DFT results

| formula | system | theory | remark | quadrupole coupling C_Q of ¹⁷O [MHz] | field-gradient asymmetry η |
|---|---|---|---|---|---|
| amorphous phase of InGaZnO₄ (3 K/ps quench) | O atom (neighbours Zn at 1.94 Å (which has 5 O), Zn at 2.01 Å (4 O), In at 2.13 Å (5 O), Zn at 2.14 Å (4 O); 2.44 Å from the defect) at interstitial H (charge -1; as H on metal; nearest metals Zn at 1.6 Å, Zn at 1.7 Å, Ga at 2.7 Å, In at 2.9 Å and In at 3.3 Å) | r2SCAN meta-GGA | such values missed their lab check; a learned potential made the glass; usually not the lowest form at this charge; the sign means little, as η is near 1 | -3.02 | 0.89 |